Q: What does DFT (r2SCAN) give for ScNb3O6 in P6322?
A: The shear modulus is 118 GPa and the modulus of elasticity in tension is 289 GPa.

Q: What does r²SCAN+U give for V12Ni17O48 in C2/m, monoclinic?
A: The shear modulus is 61 GPa and the modulus of elasticity in tension is 158 GPa.

Q: What does DFT (r2SCAN) give for Ni2Fe3Mn3Zr4 in Amm2, orthorhombic?
A: The shear modulus is 79 GPa and the modulus of elasticity in tension is 196 GPa.

Q: What does DFT (r2SCAN) give for C14 Be2Mo in P63/mmc, hexagonal?
A: The shear modulus is 163 GPa and the modulus of elasticity in tension is 386 GPa.

Task: estimate the DFT (r2SCAN) result for ordered Sr0.5Ca0.5UO4 in C2/m, monoclinic.
Answer: shear modulus 61 GPa and modulus of elasticity in tension 160 GPa

Q: What does DFT (r2SCAN) give for ordered Na0.5Li0.5ScHf2S6 in Cm, monoclinic?
A: The shear modulus is 20 GPa and the modulus of elasticity in tension is 50 GPa.

Task: estimate the DFT (r2SCAN) result for Hg2SiSe4 in I-4.
Answer: shear modulus 18 GPa and modulus of elasticity in tension 46 GPa

Task: estimate the DFT (PBEsol) result for Ca2Bi2Mg2O9 in P-3c1.
Answer: shear modulus 53 GPa and modulus of elasticity in tension 138 GPa

Task: estimate the r²SCAN+U result for MoSc3O6 in Ia-3, cubic.
Answer: shear modulus 78 GPa and modulus of elasticity in tension 205 GPa

Q: What does DFT (r2SCAN) give for TiGe2O6 in P42/mnm, tetragonal?
A: The shear modulus is 137 GPa and the modulus of elasticity in tension is 347 GPa.

Q: What does r²SCAN+U give for V3P2O8 in P21/c, monoclinic?
A: The shear modulus is 54 GPa and the modulus of elasticity in tension is 135 GPa.

Task: estimate the r²SCAN+rVV10 result for Ta2Ag3Cs6SbTe12 in C2/c, monoclinic.
Answer: shear modulus 6 GPa and modulus of elasticity in tension 16 GPa

Q: What does r²SCAN+U give for V2HgO6 in C2/m, monoclinic?
A: The shear modulus is 22 GPa and the modulus of elasticity in tension is 54 GPa.

Q: What does DFT (r2SCAN) give for Be13C5N2 in Pnnm, orthorhombic?
A: The shear modulus is 205 GPa and the modulus of elasticity in tension is 461 GPa.

Q: What does DFT (r2SCAN) give for NbCr2O6 in P42/mnm, tetragonal?
A: The shear modulus is 114 GPa and the modulus of elasticity in tension is 294 GPa.

Task: estimate the r²SCAN+rVV10 result for InMgAsTe in P-3m1, trigonal.
Answer: shear modulus 14 GPa and modulus of elasticity in tension 38 GPa

Q: What does DFT (r2SCAN) give for Cd2Zn2PSeSBr in P21?
A: The shear modulus is 19 GPa and the modulus of elasticity in tension is 50 GPa.

Task: estimate the r²SCAN+rVV10 result for Bi3SrBa6RbTe3 in R3, rhombohedral.
Answer: shear modulus 16 GPa and modulus of elasticity in tension 39 GPa

Task: estimate the DFT (r2SCAN) result for Sn6Pd25Mo in Pm-3m, cubic.
Answer: shear modulus 61 GPa and modulus of elasticity in tension 163 GPa

Task: estimate the DFT (r2SCAN) result for AlCsSe2 in C2/c, monoclinic.
Answer: shear modulus 7 GPa and modulus of elasticity in tension 19 GPa

Q: What does r²SCAN+rVV10 give for In4SbTe3 in I4/mmm, tetragonal?
A: The shear modulus is 25 GPa and the modulus of elasticity in tension is 64 GPa.

Q: What does r²SCAN+rVV10 give for ReCuNaCl6 in P21, monoclinic?
A: The shear modulus is 11 GPa and the modulus of elasticity in tension is 28 GPa.

Task: estimate the DFT (r2SCAN) result for Si40C39 in I-4, tetragonal.
Answer: shear modulus 188 GPa and modulus of elasticity in tension 439 GPa

Task: estimate the DFT (r2SCAN) result for Ba13Ra3O16 in Im-3m, cubic.
Answer: shear modulus 36 GPa and modulus of elasticity in tension 93 GPa

Task: estimate the DFT (r2SCAN) result for Pt6InSb in Fm-3m.
Answer: shear modulus 57.3 GPa and modulus of elasticity in tension 158 GPa

Task: estimate the DFT (r2SCAN) result for ScAlB2O6 in P2/c, monoclinic.
Answer: shear modulus 106 GPa and modulus of elasticity in tension 269 GPa

Task: estimate the DFT (r2SCAN) result for Mg4Ag3KP4O16 in P63, hexagonal.
Answer: shear modulus 21 GPa and modulus of elasticity in tension 56 GPa

Task: estimate the r²SCAN+rVV10 result for PtV5F24 in P-1.
Answer: shear modulus 25 GPa and modulus of elasticity in tension 60 GPa

Q: What does r²SCAN+rVV10 give for Cu2Ba3Ge2 in Immm, orthorhombic?
A: The shear modulus is 17 GPa and the modulus of elasticity in tension is 44 GPa.

Task: estimate the DFT (r2SCAN) result for La3Sc2Ga3O12 in Ia-3d.
Answer: shear modulus 75 GPa and modulus of elasticity in tension 193 GPa

Task: estimate the DFT (r2SCAN) result for ScTiAl4 in F-43m.
Answer: shear modulus 87 GPa and modulus of elasticity in tension 204 GPa

Task: estimate the r²SCAN+rVV10 result for SnTe5 in P2/m.
Answer: shear modulus 13 GPa and modulus of elasticity in tension 34 GPa